- monoclinic ZrO<sub>2</sub> (#14), Pd incorporated on the Zr sublattice (Pd<sub>Zr</sub>), charge +2, spin 1, about C1 symmetry, nucleus: O with 1 Pd at 1.99 Å and 2 Zr at 2.33 to 2.45 Å, with the most spin: HSE06 hybrid DFT (remark: a lower, rearranged state exists) local p-channel spin population (PAW-sphere projection) 0.721 electrons
- rutile TiO<sub>2</sub>, vanadium incorporated on the Ti sublattice, charge -1, spin 1, about D2h symmetry, nucleus: O with 2 Ti at 1.91 to 1.93 Å and 1 V at 2.00 Å, 2.0 Å from the atom with the most spin, mean of 2 alike: HSE06 hybrid DFT local p-channel spin population (PAW-sphere projection) -0.010 electrons
- sapphire (Al<sub>2</sub>O<sub>3</sub>), complex of Ca incorporated on the Al sublattice and Zr incorporated on the Al sublattice (Ca<sub>Al</sub>–Zr<sub>Al</sub>), charge +1, spin 1/2, about C1 symmetry, nucleus: O with 4 Al at 1.87 to 2.19 Å and 1 O at 2.12 Å, with the most spin: HSE06 hybrid DFT local p-channel spin population (PAW-sphere projection) 0.420 electrons
- low quartz (SiO<sub>2</sub>), complex of S incorporated on the O sublattice and Sn incorporated on the Si sublattice (S<sub>O</sub>–Sn<sub>Si</sub>), charge +1, spin 1/2, about C1 symmetry, nucleus: O with 2 Si at 1.61 to 1.62 Å, 2.99 Å from the atom with the most spin: HSE06 hybrid DFT local p-channel spin population (PAW-sphere projection) 0.012 electrons